Q: What does r2SCAN ΔSCF on r2SCAN+rVV10 geometries give for a surface Ti atom (bonded to 4 O and F, and to I of the adsorbate; 1.7 Å below the adsorbate-free surface's top heavy atom) beside reacted SiH2I2 (split into FH2ISi (with F from the slab, with no bond to the surface) and I (on Ti)) on fluorine-terminated anatase TiO2(101) with 5.2 terminal and 5.2 bridging F atoms per square nanometre (surface concentration Γ = 0.86 nm⁻²) (remark: its lab check passed, but had no case like this; other products may be lower; less sure, as electrons probably drifted into a level that the hole pulls down; less sure for a transition metal in a compound)?
A: The Ti 2p3/2 chemical shift referenced to the substrate's own Ti 2p3/2 line is -0.44 eV and the Ti 2p3/2 XPS shift due to final-state effects, measured from the substrate's own peak is -0.19 eV.